Simulation summary

According to HSE06@PBE, the (11-20) surface of MgZnO2 in R3m (6.5 Å film) has an E_vac − E_VBM of 7.06 eV.

According to HSE06@PBE, Cd5MgS5Se in P31m has a calculated bandgap energy of 2.23 eV.